DFT results

Calculations on C on O's site next to Lu on Hf's site in monoclinic HfO2 (P21/c) with HSE (remark: the host may rearrange around C_O–Lu_Hf(+5); C_O–Lu_Hf(+5) may not be converged) yield a net spin moment (charge +5) of 0 μB.
Calculations on Y on Ga's site in wurtzite GaN (P63mc) with HSE yield a net spin moment (charge 0) of 0 μB.
With HSE, we obtain for Al vacancy in alpha-Al2O3 (R-3c) (remark: v_Al can rearrange into a lower defect) a net spin moment (charge -1) of 2 μB, a net spin moment (charge -2) of 1 μB and a net spin moment (charge -3) of 0 μB.
With HSE, we obtain for the Na–Au complex (Na_i–Au_Si) in Si (elemental silicon) a net spin moment (charge -1) of 1 μB and a net spin moment (charge -2) of 0 μB.
Calculations on the O–N complex (O_i–N_C) in 4H-carborundum (P6_3mc) with HSE yield a net spin moment (charge +1) of 0 μB and a net spin moment (charge -1) of 0 μB.
With HSE, we obtain for Ga on Si's site next to interstitial Li in alpha-quartz SiO2 (P3221) (remark: Ga_Si–Li_i(-2) can rearrange into a lower defect; the host may rearrange around Ga_Si–Li_i(-2); some electrons of Ga_Si–Li_i(-2) may be the host's own; Ga_Si–Li_i can rearrange into a lower defect) a net spin moment (charge -2) of 0 μB.